Calculated properties

1. hexagonal ordered Sc0.625Al0.375N in P-6m2, P-6m2 ordering, 75% unlike pairs: PBE0 calculated smallest direct gap 4.000 eV
2. monoclinic ordered Hf0.5Ti0.5Se2 in P21/m: DFT (PBEsol) calculated smallest direct gap 0.261 eV
3. cubic CsLiWO4 (cesium lithium tungstate) in F-43m: PBE0@PBE calculated band gap 6.70 eV
4. trigonal VMoCSi in P3m1: DFT (PBEsol) (remark: without LO-TO splitting) highest zone-center phonon frequency 652 cm⁻¹
5. cubic CdSnGa4O8 in F-43m: DFT (PBEsol) volume 11.9 Å³ per atom
6. monoclinic ordered In0.75Ga0.25As0.25Sb0.75 in Cm, ε_[100] = -0.75%, uniaxial: DFT (PBEsol) longest distance from In to its first shell of neighbours 2.817 Å, mean transverse strain 0.179 %
7. NaNbCl6 (sodium hexachloroniobate), sheet, ε_biax = -1.5% in plane: DFT (PBEsol) energy relative to the unstrained cell 0.499 meV/atom, mean in-plane stress, positive in tension -0.188 N/m
8. rhombohedral Li2Ag4ZnPb in R-3m, under biaxial strain of -3.6% in the (0001) plane: RPBE+D3+SOC density of states within about 0.2 eV of the Fermi level 0.290 states/eV per atom
9. zinc blende cadmium telluride in F-43m, biaxially strained by +1.5% in the (001) plane, cell otherwise fixed: DFT (r2SCAN) energy relative to the unstrained cell 3.570 meV/atom, mean in-plane stress, positive in tension 1.224 GPa
10. hexagonal CoCu in P63/mmc: DFT (r2SCAN) net magnetic moment 0.92 μB per atom
11. monoclinic NaSi (sodium silicide) in C2/c, under biaxial strain of +1.6% in the (001) plane: DFT (PBE) mean electron effective mass 0.29 electron masses
12. tetragonal Pb2HfRuO6 in P4mm: RPBE net magnetic moment 0.17 μB per atom
13. cubic TiNbCo4 in F-43m: DFT-LDA density of states within about 0.2 eV of the Fermi level 1.499 states/eV per atom, largest spin moment on one atom 0.000 μB
14. trigonal ordered Mg0.5Zn0.5S0.5Se0.5 in P3m1: hybrid DFT (HSE06) calculated band gap 2.87 eV
15. Nb5N6 in P63/mcm, +1% biaxial strain in the (11-20) plane: DFT (PBEsol) energy relative to the unstrained cell 3.745 meV/atom, mean in-plane stress, positive in tension 5.667 GPa
16. orthorhombic CoFeNi2 in Pmmm: MACE-MPA-0 (machine-learned potential) (remark: not the ground state) formation energy -0.04 eV per atom